Within HSE06 on r2SCAN geometries, an O atom (bonded to 1 In and 3 Zn at 1.90 to 2.46 Å) in amorphous In-Ga-Zn-O (In:Ga:Zn = 1:1:4) (pristine, quenched model 1) (remark: such values missed their lab check; a learned potential made the glass) is found to have a ¹⁷O C_Q of 2.49 MHz.